rutile HfO₂ (#136) by AM05 → calculated E_gap 3.8 eV; vs measured: HfO2 (monoclinic, P21/c): band gap = 5.8 eV
Cd₃Cu₃S₂Se₄ (#164) by HSE06 → calculated E_gap 0.0 eV
Al₃AsGaN₃ (#8), at 4 GPa by r²SCAN → calculated E_gap 0.0 eV
Al₃As₂InP₂ (#8) by B1WC → calculated E_gap 2.2 eV
BaMgGeSe4 (P4/nbm) by HSE06 → calculated E_gap 2.7 eV
AlN₃Sc₂ (#71) by M05-2X → calculated E_gap 4.4 eV
BaGaGeZn₂ (#107) by vdW-DF3-opt2 → calculated E_gap 0.0 eV
AgCuAl2Te4 (I-4), +2% biaxial strain in the (100) plane by LDA → calculated E_gap 0.8 eV